formula, symmetry, case, method, thickness for an optical density of 3 at 193 nm [nm], film's refractive index n at 193 nm, film's extinction coefficient k at 193 nm
YMgGa, P63/mmc, gap: HSE06, "r2SCAN, with independent particles", 60, 0.77, 1.91